Crystal & Symmetry & Method & Result \\
\hline
ZnBaSi & P$\bar{6}$m2, #187 & r²SCAN & resistivity × MFP, worst axis 152 ×10⁻¹⁶ Ω m² \\
Au$_{4}$Pd$_{2}$Sr & I4/mmm, #139 & r²SCAN & resistivity × MFP, worst axis 31.5 ×10⁻¹⁶ Ω m² \\
Y5RuPt2 & Pbam & r²SCAN & resistivity × MFP, worst axis 44.0 ×10⁻¹⁶ Ω m² \\
NdPd2Ge2 & I4/mmm & r²SCAN & resistivity × MFP, worst axis 15.3 ×10⁻¹⁶ Ω m² \\
GaNiCa & P4/nmm, #129 & r²SCAN & resistivity × MFP, worst axis 26.0 ×10⁻¹⁶ Ω m² \\
ZnNiCa$_{3}$ & C2/m, #12 & r²SCAN & resistivity × MFP, worst axis 34.0 ×10⁻¹⁶ Ω m² \\
Ag$_{8}$As & I4/mmm, #139 & r²SCAN & resistivity × MFP, worst axis 17.1 ×10⁻¹⁶ Ω m² \\
FeMn$_{3}$AsP$_{3}$ & Pm, #6 & r²SCAN & resistivity × MFP, worst axis 63.0 ×10⁻¹⁶ Ω m² \\
ScZr2Ga & P4/mmm & r²SCAN & resistivity × MFP, worst axis 16.9 ×10⁻¹⁶ Ω m² \\
Cu$_{2}$Gd$_{4}$O & I4/mmm, #139 & r²SCAN & resistivity × MFP, worst axis 29.9 ×10⁻¹⁶ Ω m² \\
Ni$_{4}$Mn & Immm, #71 & r²SCAN & resistivity × MFP, worst axis 13.7 ×10⁻¹⁶ Ω m²; transport spin polarisation 61 % \\
SnMn$_{4}$Te$_{8}$ & R$\bar{3}$m, #166 & r2SCAN+rVV10 & resistivity × MFP, worst axis 47.9 ×10⁻¹⁶ Ω m²; transport spin polarisation 92 % \\